Computed values

| Compound | Symmetry | Case | Functional | Remark | Surface energy γ [J m-2] |
|---|---|---|---|---|---|
| (11-20) YInTeSe surface | R3m | 8.4 Å film | LDA | doubtful: it includes the strain energy of another functional's geometry | 0.66 |